DFT results

Compound & Theory & Common logarithm of the specific contact resistance ρ$_c$ in Ω·cm² \\
\hline
B_Si defect at film site 11 of Si/a-Ti$_{0.50}$Si$_{0.50}$ interface sample 7 (coordination environment: 7 Ti, 2 Si) & a tunnelling model on r2SCAN (VASP, relaxed) & -8.85 \\
Ga substituting for Ge in plane 3 (site 3, 2 Ge and 2 Si neighbors) at the a-Ti$_{0.50}$(Si,Ge)0.50/Si$_{0.5}$Ge$_{0.5}$ interface, sample 10 & a tunnelling model on r2SCAN (VASP, relaxed) & -9.17 \\
In in a void of the film (site 2, with 2 Ti and 7 Si as neighbours) at a contact of amorphous Ti0.50Si0.50 on Si, sample 10 & a tunnelling model on r2SCAN (VASP, relaxed, spin orbit: False) & -8.57 \\
As_Si defect coordinated to 3 Ti and 3 Si at site 4 in plane 2 of Si/a-Ti$_{0.50}$Si$_{0.50}$ junction sample 17 & a tunnelling model on r2SCAN (VASP, relaxed) & -9.30 \\
P_Si defect coordinated to 1 Ti and 4 Si at site 1 in plane 2 of Si/a-Ti$_{0.50}$Si$_{0.50}$ junction sample 11 & a tunnelling model on r2SCAN (VASP, relaxed) & -9.30 \\